Calculations on IrInP (space group F-43m) (on the lattice of IrInAs) with GGA-PBE yield a computed E_gap of 0.00 eV.
Calculations on Zr10CrSb5 (space group I422, No. 97) with PBE+SOC yield a computed E_gap of 0.00 eV.